First-principles data

lithium strontium sulfide Li2SrS2 [P-3m1] by PET-OMat-S (machine-learned potential) => elastic stiffness c44 33.95 GPa, Poisson's ratio (Hill) 0.209, polycrystalline longitudinal sound velocity 5.662 km s⁻¹, vt (polycrystal) 3.435 km s⁻¹, Debye temperature (elastic) 412.5 K